Simulation summary

AgAlSe₂ (silver aluminium selenide) (space group P4̄m2, tetragonal) by DFT-r2SCAN (remark: signs depend on the cell's orientation) → second-harmonic generation coefficient d31 -0.61 pm/V
CaSi₇N₁₀ (space group Pc, monoclinic) by DFT-r2SCAN (remark: signs depend on the cell's orientation) → second-harmonic generation coefficient d13 -0.30 pm/V, second-harmonic generation coefficient d33 -0.12 pm/V
Sr-åkermanite (Sr2MgSi2O7) (space group P-421m) by DFT-r2SCAN (remark: signs depend on the cell's orientation) → second-harmonic generation coefficient d14 -0.01 pm/V
Cu₂Al₂Te₃S (space group C2, monoclinic) by DFT-r2SCAN (remark: signs depend on the cell's orientation) → second-harmonic generation coefficient d16 -5.00 pm/V
Na₃SbO₃ (space group I4̄3m, cubic) by DFT-r2SCAN (remark: signs depend on the cell's orientation) → second-harmonic generation coefficient d14 -0.29 pm/V
Pr₃Si₆N₁₁ (space group P4bm, tetragonal) by DFT-r2SCAN (remark: signs depend on the cell's orientation) → second-harmonic generation coefficient d31 4.07 pm/V, second-harmonic generation coefficient d33 -3.52 pm/V